RPBE run on Ru (P6₃/mmc), ordered alloy with S substituting for 1 of 16 Ru atoms, neutral Ru15S cell of symmetry Pm finished: average cell edge a reduced to the host unit cell = 2.736 Å, mean host-cell lattice constant b = 2.750 Å, mean cell parameter c, normalised to the host cell = 4.328 Å, mean interaxial angle γ of the host cell = 120.05 deg
r2SCAN run on TaN (P-6m2), cleavage through a sheet of Si on N sites in the (10-10) plane, WC-type structure, 2.95 Si per nm² or 1 per 4 primitive cells of the plane, neutral cell, cut between atomic planes 1.70 Å apart, with N outermost on one side and Ta on the other, with Si on the relaxed surface after cleaving, on the side cut with Ta outermost (remark: r2SCAN probably overstates the clean faces' magnetism) finished: Bader charge on Si = -0.84 e, minimum Si-Ta distance = 2.615 Å, signed perpendicular distance Δz of Si above the outermost atom of the host = 1.29 Å
HSE06 run on cubic Y₂O₃ (Ia3̄), defect pair of O-site N and O-site N, charge -1, spin 1/2, about C2 symmetry, nucleus: O with 4 Y at 2.25 to 2.37 Å, 2.97 Å from the atom with the most spin, mean of 2 alike (remark: this charge is never the stable one) finished: ¹⁷O isotropic hyperfine coupling constant = -1.22 MHz, anisotropic ¹⁷O hyperfine coupling constant b (A∥ = a + 2b) = -1.31 MHz, C_Q(¹⁷O) = -0.67 MHz, EFG asymmetry (V_xx − V_yy)/V_zz = 0.74, atomic spin population (Voronoi partitioning) = 0.007 electrons, p-orbital spin population in the atom's PAW sphere = 0.005 electrons
r2SCAN run on 4H-SiC, defect pair of Si-site Al and the C vacancy, hexagonal C site plus cubic (k) Si site, M(q = 0) = 1 μ_B, M(q = -1) = 0 μ_B (remark: the spin is unsure; such barriers missed their lab check, and real ones can be far lower) finished: ΔE_b for electron capture, q = 0 (classical, from potential energy curves along the configuration coordinate) = 0.01 eV, Marcus electron-capture barrier, q = 0 = 0.00 eV, Marcus-theory energy barrier to hole capture, initial charge -1 = 1.29 eV